In2Ga4AlP7 in Imm2, +1% uniaxial strain along [100] by r2SCAN => volume 21.9 A^3/atom
orthorhombic La2PtAg3 in Pmm2 by PET-OMat-S (machine-learned potential) => volume 24.7 A^3/atom
monoclinic In2SbP in Cm by PBEsol => volume 29.7 A^3/atom
monoclinic Nb2TiMo in C2/m by r2SCAN => volume 17.0 A^3/atom
trigonal BaSn2Te3 in P-3m1 by PBEsol => volume 34.7 A^3/atom
BaCaBiPO6 in R3 by PBEsol => volume 12.8 A^3/atom
Zr2CAs in P63/mmc by HSE06 => volume 16.3 A^3/atom
rhombohedral Na2MgHgF6 in R3, -1% strain applied along the [1-100] axis by r2SCAN => volume 13.2 A^3/atom
monoclinic Zr2TiSSe5 in Cm, external pressure of 2 GPa by HSE06+D3(BJ) => volume 21.4 A^3/atom
trigonal SrErAu2Ga2 in P-3m1 by PBEsol => volume 22.2 A^3/atom
orthorhombic LuGaTe3 in Cmc2_1 by vdW-DF-cx => volume 32.8 A^3/atom
trigonal TiNbSiC in P-3m1 by HSE06 => volume 13.2 A^3/atom
monoclinic PtSeSO8 in Cm, under biaxial strain of +1.6% in the (010) plane by rev-vdW-DF2 => volume 14.0 A^3/atom
tetragonal Sr3PbSe4 in P4/mmm, under biaxial strain of +1% in the (001) plane by r2SCAN+rVV10 => volume 30.6 A^3/atom
hexagonal Ni6SnSb in P-6m2 by vdW-DF2 => volume 14.2 A^3/atom
cubic TaAuZn2 in Fm-3m by PBEsol => volume 15.3 A^3/atom
rhombohedral RbSnSb in R3m by PET-MAD-S 1.6 (machine-learned potential) => volume 39.0 A^3/atom
tetragonal LaPtSi in I4_1md by PBEsol => volume 21.6 A^3/atom
monoclinic PtAg3 in C2/m by N12 => volume 16.4 A^3/atom
Na3VS3Se in R3m by PBEsol => volume 40.0 A^3/atom
AsSBr in P63mc by PET-OMat-S+D3(BJ) (machine-learned potential) => volume 24.3 A^3/atom
orthorhombic MgHg2S3 in Cmc2_1 by PET-OMAD-S (machine-learned potential) => volume 24.3 A^3/atom
trigonal Cd5HgTe6 in P31m by r2SCAN => volume 35.3 A^3/atom
orthorhombic Rb2NaAgTiSe4 in C222, external pressure of 8 GPa by r2SCAN => volume 24.9 A^3/atom
orthorhombic NbNi2Ga in Immm by BEEF-vdW => volume 13.5 A^3/atom
rhombohedral PdPtNiSi3 in R3m by PBEsol => volume 14.6 A^3/atom
tetragonal Ag2MgZnAs2 in P-4m2 by GAM => volume 22.3 A^3/atom
Ta2Ti4C3N3 in P3m1 by r2SCAN => volume 10.2 A^3/atom
Cd4SSe3 in R3m, +2% biaxial strain in the (0001) plane by r2SCAN+D3(BJ) => volume 28.1 A^3/atom
monoclinic VAsP in C2/m by PET-OMAD-S (machine-learned potential) => volume 14.6 A^3/atom
CaMg2Ag3 in P4/mmm by PBEsol => volume 19.8 A^3/atom
Nb3Co2Cu in P-3m1 by MACE-MPA-0 (machine-learned potential) => volume 14.5 A^3/atom